Simulation summary

formula; symmetry; system; theory; remark; [ρ(B) − ρ(0)]/ρ(0) (orbital, B ⊥ J, mean of three axes, Bλ = 100 T nm) [%]; [ρ(B) − ρ(0)]/ρ(0) (orbital, B ⊥ J, mean of three axes, Bλ = 1000 T nm) [%]; orbital magnetoresistance with field parallel to current (average of three axes, B times mean free path = 100 T nm) [%]; orbital magnetoresistance with field parallel to current (average of three axes, B times mean free path = 1000 T nm) [%]
Ti2Rh6B; Fm-3m; r2SCAN structure; r²SCAN + Boltzmann transport with a constant mean free path; not checked against measurements; 0.82; 34; 0.23; 5.3
rhombohedral BaCu₂Ga; R3̄m; r2SCAN-relaxed structure; LAK + Boltzmann transport with a constant mean free path; not checked against measurements; 1.4; 44; 0.42; 12
orthorhombic AuGa; Pnma; crystal structure from r2SCAN, cell edges b, a, c in order of increasing length; LAK + Boltzmann transport with a constant mean free path; not checked against measurements; 1.9; 43; 0.82; 16
cubic LiCu₂Si; Fm3̄m; r2SCAN-relaxed structure; r²SCAN + Boltzmann transport with a constant mean free path; not checked against measurements; 0.59; 18; 0.31; 13
hexagonal LaPd₅; P6/mmm; r2SCAN-relaxed structure; LAK + Boltzmann transport with a constant mean free path; not checked against measurements; 2.5; 52; 1.5; 25
hexagonal Hf₃Al₃C₅; P6₃/mmc; r2SCAN-relaxed structure; r²SCAN+SOC + Boltzmann transport with a constant mean free path; not checked against measurements; 5.2; 130; 0.030; 0.87
W2NiB2; Immm; r2SCAN structure, axes a < b < c; PBEsol + Boltzmann transport with a constant mean free path; not checked against measurements; 3.1; 75; 1.4; 26
Cr3Si-type triniobium aluminide; -; r2SCAN-relaxed structure; r²SCAN+SOC + Boltzmann transport with a constant mean free path; "not checked against measurements; the lattice has imaginary phonons at 295 K in one or more functionals"; 3.6; 78; 1.2; 15
tetragonal Sc₂Ir₅SiB₂; P4/mbm; r2SCAN-relaxed structure; LAK + Boltzmann transport with a constant mean free path; not checked against measurements; 1.8; 38; 1.5; 29
hexagonal Au₂InGa₂; P6₃/mmc; r2SCAN-relaxed structure; PBEsol + Boltzmann transport with a constant mean free path; not checked against measurements; 2.0; 44; 0.71; 12
orthorhombic Zr₃Rh₅; Cmcm; relaxed using the r2SCAN functional, b the shortest axis and a the longest; r²SCAN + Boltzmann transport with a constant mean free path; not checked against measurements; 1.8; 35; 0.69; 17
trigonal Y₂CH₂; P3̄m1; r2SCAN-relaxed structure; PBEsol + Boltzmann transport with a constant mean free path; not checked against measurements; 0.76; 55; 0.20; 7.9
orthorhombic PtSi; Pnma; r2SCAN structure, axes b < a < c; r²SCAN+SOC + Boltzmann transport with a constant mean free path; "not checked against measurements; the lattice has imaginary phonons at 295 K in one or more functionals"; 1.6; 38; 0.37; 8.7
hexagonal BaCuAs; P6₃/mmc; r2SCAN-relaxed structure; PBEsol + Boltzmann transport with a constant mean free path; "not checked against measurements; without dispersion, so weakly bound layers or chains may lie too far apart; it has a gap, or nearly one, in some functional, so may be no metal"; 1.6; 110; 0.061; 1.7
Mg2Ir5GeB2; P4/mbm; r2SCAN structure; r²SCAN + Boltzmann transport with a constant mean free path; not checked against measurements; 3.7; 85; 2.5; 46
InTaSe2; P-6m2; r2SCAN structure; LAK + Boltzmann transport with a constant mean free path; "not checked against measurements; the lattice has imaginary phonons at 295 K in one or more functionals"; 1.1; 34; 0.33; 5.9
hexagonal LaTiGe₃; P6₃/mmc; r2SCAN-relaxed structure; PBEsol + Boltzmann transport with a constant mean free path; not checked against measurements; 1.9; 34; 0.77; 13
D022 Al₃Hf; I4/mmm; r2SCAN-relaxed structure; LAK + Boltzmann transport with a constant mean free path; not checked against measurements; 0.60; 24; 0.26; 9.1
hexagonal ZrPtGa; P6̄2c; r2SCAN-relaxed structure; HSE06 + Boltzmann transport with a constant mean free path; not checked against measurements; 1.7; 57; 0.58; 15
La4CoCd; F-43m; r2SCAN structure; HSE06 + Boltzmann transport with a constant mean free path; not checked against measurements; 3.2; 93; 0.79; 9.9
orthorhombic Lu₅Ni₂In₄; Pbam; r2SCAN-optimized geometry with lattice parameters c < a < b; HSE06 + Boltzmann transport with a constant mean free path; not checked against measurements; 3.2; 63; 1.3; 16
cubic Ir₃Ge₇; Im3̄m; r2SCAN-relaxed structure; r²SCAN+SOC + Boltzmann transport with a constant mean free path; not checked against measurements; 2.1; 130; 0.20; 2.6
tetragonal MgPt₅As; P4/mmm; r2SCAN-relaxed structure; r²SCAN+SOC + Boltzmann transport with a constant mean free path; not checked against measurements; 1.1; 27; 0.29; 10
monoclinic RhZn₁₃; C2/m; r2SCAN-relaxed structure, c < b < a; LAK + Boltzmann transport with a constant mean free path; not checked against measurements; 2.7; 52; 1.3; 21
orthorhombic TaRh₂; Pnma; crystal structure from r2SCAN, cell edges b, a, c in order of increasing length; r²SCAN + Boltzmann transport with a constant mean free path; not checked against measurements; 2.7; 83; 0.99; 19
Ca2InN; Cmcm; r2SCAN structure, axes a < c < b; HSE06 + Boltzmann transport with a constant mean free path; not checked against measurements; 1.9; 65; 0.54; 14
oP10-chromium tetraboride; -; r2SCAN-optimized geometry with lattice parameters c < a < b; PBEsol + Boltzmann transport with a constant mean free path; not checked against measurements; 1.8; 65; 0.94; 19
hexagonal YRhSn; P6̄2m; r2SCAN-relaxed structure; r²SCAN+SOC + Boltzmann transport with a constant mean free path; not checked against measurements; 1.1; 32; 0.44; 11
tetragonal LaIrP; I4₁md; r2SCAN-relaxed structure; HSE06 + Boltzmann transport with a constant mean free path; not checked against measurements; 1.9; 44; 0.51; 9.8
BaIn; Cmcm; r2SCAN structure, axes c < a < b; HSE06 + Boltzmann transport with a constant mean free path; not checked against measurements; 3.5; 110; 1.4; 18
tetragonal ZrIn₂; I4₁/amd; r2SCAN-relaxed structure; PBEsol + Boltzmann transport with a constant mean free path; not checked against measurements; 3.7; 70; 1.5; 28
AuPb3; I-42m; r2SCAN structure; r²SCAN+SOC + Boltzmann transport with a constant mean free path; not checked against measurements; 5.6; 100; 3.2; 39